Simulation summary

alpha-cristobalite SiO2 (101) surface carrying 4.9 × 10¹⁴ single silanols/cm², loss peak (mostly the O-H stretch of weakly hydrogen-bonded OH bonded to Si; the lower in wavenumber of 2 such) in the infrared difference spectrum (after less before, reacting groups only, field normal to the surface, 20 cm-1 line width) of the step Hf-O-H* + ZrCl4 → Hf-O-ZrCl3* + HCl (earlier: HfCl4 binds at O-H and loses Cl as HCl, then H2O replaces the grafted group's Cl with OH, releasing HCl (three times)), 1.6 nm² cell | r2SCAN+rVV10 (remark: not checked against measurements; the product may have lower forms) | IR band strength lost per cell, taken as that of one line with the same peak amplitude: 3.1 km/mol
the gas-phase dissociative ionization e⁻ + PH(NHMe)2 → P(NHMe)2 + H⁺ + 2 e⁻ | r2SCAN-D4//ωB97X-D3(BJ) (remark: not checked against measurements) | thermochemical onset at 0 K: 16.74 eV
e + ZnCl2(THF) → ZnCl2⁻ + THF (dissociative attachment, gas phase), thf: tetrahydrofuran | PBE0-D3(BJ)//ωB97X-D3(BJ) (remark: not checked against measurements) | thermochemical onset at 0 K: -0.38 eV
wurtzite GaN (P63mc, No. 186), nitrogen self-interstitial next to the nitrogen self-interstitial, charge +1, spin 1/2, about C1 symmetry, nucleus: Ga with 4 N at 1.91 to 1.95 Å, 2.73 Å from the atom with the most spin | PBEsol on HSE06 geometries (remark: the isotropic part lacks core polarization) | ⁶⁹Ga isotropic hyperfine coupling: 103 MHz | axial hyperfine coupling constant b of ⁶⁹Ga (with A∥ = a + 2b): 7.25 MHz